First-principles data

* Ba₂AuCu₃As₄ (P4̄m2), neutral gold on the copper site (4-fold site), 40-atom cell, from the pure elements: LDA+SOC (remark: doubtful: it includes the strain energy of another functional's geometry) formation energy -0.27 eV
* KGeTe₃ (P1̄), rubidium on the potassium site, 1 in 6: PBEsol substitution energy -0.06 eV
* Mo₃VS₄Te₄ (Imm2), neutral vacancy on the sulfur sublattice (next to 2 Mo and 1 V), 24-atom cell, from the pure elements: LDA (remark: doubtful: it includes the strain energy of another functional's geometry) formation energy 3.03 eV
* Y₆As₃TeS₂ (C2/m), neutral vacancy on the arsenic sublattice (site 1 of 2), 36-atom cell: r2SCAN+SOC density of states within about 0.4 eV of the Fermi level 0.380 states/eV per atom
* TiNbW2Al12 (Pmmm), neutral Al vacancy (site 1 of 6), 32-atom cell, from the pure elements: optB88-vdW (remark: doubtful: it includes the strain energy of another functional's geometry) formation energy 0.57 eV
* Hf₅Co₄Pd (P4/mmm): HSE06 density of states within about 0.2 eV of the Fermi level 0.371 states/eV per atom, spin polarisation near the Fermi level 35.20 %, largest spin moment on one atom 1.731 μB
* Ti₃Mo₂Pt(110) surface (P4/mmm), 6.7 Å film: LDA density of states within about 0.2 eV of the Fermi level 1.263 states/eV per atom
* lead germanate (Pb₅Ge₃O₁₁) (P3), antimony on the lead site (site 7 of 9), 1 in 15: r2SCAN+rVV10 net spin moment of the cell 1 μB, largest spin moment on one atom 0.023 μB
* Ag₂ZnAlTe₄ (I4̄), germanium on the aluminum site, 1 in 4: r2SCAN+SOC density of states within about 0.4 eV of the Fermi level 0.427 states/eV per atom
* AlB₃PAs₃ (Pm): PBEsol density of states within about 0.4 eV of the Fermi level 0.065 states/eV per atom
* Ti₅Se₄ (I4/m): PET-OMAD-S (machine-learned potential) volume 17.6 Å³ per atom
* Ba₃SrNb₂O₉ (P3̄m1), lutetium on the niobium site, 1 in 4: HSE06 lattice constant a 5.958 Å, lattice constant c 7.875 Å, mean distance from the doped site to its 3 nearest neighbours 2.151 Å, change in volume per atom 3.264 %